Simulation summary

We ran DFT-LDA on a neutral N vacancy defect in AlBNP (R3m) (28-atom host supercell) (remark: doubtful) and found that its net magnetic moment of the simulation cell (spin only) is 0.333 μB and its maximum atom-resolved spin moment is 0.022 μB.
When a P-on-S substitution in a sheet of MoSTe (8.33% P doping) is calculated with DFT (PBEsol), the net magnetic moment of the simulation cell (spin only) is 1 μB and the maximum atom-resolved spin moment is 0.129 μB.
We ran r2SCAN+rVV10 on an In-on-Sn substitution in SnGeS4 (P3m1) (1/4 substitution) and found that its net magnetic moment of the simulation cell (spin only) is 0.992 μB and its maximum atom-resolved spin moment is 0.093 μB.
When a neutral Mg vacancy in MgCdZn2O4 (P3m1) (32-atom cell) is calculated with PBE+D2 (remark: doubtful: the moment doesn't fit the electron count, so bands are partly filled on this k-mesh), the net magnetic moment of the simulation cell (spin only) is 1.75 μB and the maximum atom-resolved spin moment is 0.305 μB.
When Si substituting for P in a sheet of Fe2PCl (11.1% Si) is calculated with DFT (PBEsol) (remark: doubtful: differences from other cells or methods may come from unequal k-meshes, smearings or other settings), the net magnetic moment of the simulation cell (spin only) is 40.18 μB and the maximum atom-resolved spin moment is 2.145 μB.
When a Cl-on-O substitution (4-fold site) in Be4TeO7 (F-43m) (1/28 substitution) is calculated with DFT (PBEsol) (remark: doubtful), the net magnetic moment of the simulation cell (spin only) is 0.370 μB and the maximum atom-resolved spin moment is 0.024 μB.
We ran vdW-DF-C09 on a Sr-on-Y substitution in lanthanum yttriate (R32) (1/6 substitution) (remark: doubtful: the moment doesn't fit the electron count, so bands are partly filled on this k-mesh) and found that its net magnetic moment of the simulation cell (spin only) is 0.770 μB and its maximum atom-resolved spin moment is 0.104 μB.
We ran MS2 on Nb substituting for Hf (site 2 of 3) in Hf3ZrS7Se (P1) (1 in 6) (remark: doubtful) and found that its net magnetic moment of the simulation cell (spin only) is 1 μB and its maximum atom-resolved spin moment is 0.696 μB.
We ran r2SCAN+rVV10 on Fe substituting for Mn in rutile MnF2 (P42/mnm) (1 in 8) and found that its net magnetic moment of the simulation cell (spin only) is 1 μB and its maximum atom-resolved spin moment is 4.601 μB.
We ran DFT (PBE) on Ag substituting for Mg in MgCdSn2O6 (R3) (1 in 4) and found that its net magnetic moment of the simulation cell (spin only) is 1 μB and its maximum atom-resolved spin moment is 0.409 μB.
When a Ge-on-In substitution (next to 1 Ga and 3 S) in In3GaSe2S2 (P3m1) (8.33% Ge doping) is calculated with DFT-LDA (remark: doubtful: the moment doesn't fit the electron count, so bands are partly filled on this k-mesh), the net magnetic moment of the simulation cell (spin only) is 0.661 μB and the maximum atom-resolved spin moment is 0.113 μB.
We ran DFT (PBEsol) on a P-on-S substitution (next to 3 Cd and 1 Mn) in Cd2MnS3 (P3m1) (1/12 substitution) (remark: not the ground state) and found that its net magnetic moment of the simulation cell (spin only) is 19 μB and its maximum atom-resolved spin moment is 4.552 μB.
We ran r2SCAN meta-GGA on a neutral Cl vacancy (next to 6 K) in CsK3Cl4 (Pm-3m) (32-atom cell) and found that its net magnetic moment of the simulation cell (spin only) is 1 μB and its maximum atom-resolved spin moment is 0.009 μB.
When a neutral O vacancy in MnAl2O4 spinel (Fd-3m) (28-atom cell) is calculated with DFT (PBEsol), the net magnetic moment of the simulation cell (spin only) is 0.000 μB and the maximum atom-resolved spin moment is 4.338 μB.
When a N-on-O substitution in zinc monoxide (I4/mmm) (-0.8% biaxial strain in the (001) plane, 1/16 doping) is calculated with DFT (PBEsol) (remark: doubtful: the moment doesn't fit the electron count, so bands are partly filled on this k-mesh), the net magnetic moment of the simulation cell (spin only) is 0.708 μB and the maximum atom-resolved spin moment is 0.089 μB.
We ran DFT-LDA on a neutral Fe-on-Bi antisite in BiFeO2S (P4mm) (30-atom host supercell) and found that its net magnetic moment of the simulation cell (spin only) is 5 μB and its maximum atom-resolved spin moment is 3.965 μB.
We ran mBJ on Cl substituting for O (next to 2 Ge and 1 Si) in SnGe2SiO8 (C2/m) (12.5% Cl) and found that its net magnetic moment of the simulation cell (spin only) is 0.917 μB and its maximum atom-resolved spin moment is 0.432 μB.
When I substituting for Se (site 1 of 4) in W3MoSe8 (P-6m2) (1 in 24) is calculated with r2SCAN+rVV10 (remark: doubtful: the moment doesn't fit the electron count, so bands are partly filled on this k-mesh), the net magnetic moment of the simulation cell (spin only) is 0.612 μB and the maximum atom-resolved spin moment is 0.143 μB.
We ran PBE+D3(BJ) on a Cl-on-I substitution (next to 3 Mn) in PbMnI4 (R-3m) (1/16 substitution) and found that its net magnetic moment of the simulation cell (spin only) is 20 μB and its maximum atom-resolved spin moment is 4.459 μB.
When a Pb-on-Li substitution (3-fold site) in Li2HfWO6 (R3) (1/8 substitution) is calculated with DFT (PBEsol) (remark: doubtful), the net magnetic moment of the simulation cell (spin only) is 0.005 μB and the maximum atom-resolved spin moment is 0.001 μB.
We ran DFT-LDA on a neutral Tl self-interstitial in thallous iodide (I4/mmm) (biaxial ε∥ = +1% on (001), 32 atoms/cell) (remark: doubtful) and found that its net magnetic moment of the simulation cell (spin only) is 0.000 μB and its maximum atom-resolved spin moment is 0.000 μB.
When a neutral Cd vacancy defect in PbCdBr4 (P2/m) (24-atom host supercell) is calculated with rev-vdW-DF2 (remark: doubtful: the moment doesn't fit the electron count, so bands are partly filled on this k-mesh), the net magnetic moment of the simulation cell (spin only) is 1.028 μB and the maximum atom-resolved spin moment is 0.061 μB.
We ran r2SCAN meta-GGA on a Cl-on-O substitution (next to 2 Cr and 2 Mn) in Mn2CrO4 (C2/c) (1/16 substitution) and found that its net magnetic moment of the simulation cell (spin only) is 8.999 μB and its maximum atom-resolved spin moment is 4.447 μB.
When a neutral O vacancy in MgPbO2 (P4mm) (32-atom cell) is calculated with r2SCAN+D3(BJ) (remark: doubtful), the net magnetic moment of the simulation cell (spin only) is 0.222 μB and the maximum atom-resolved spin moment is 0.034 μB.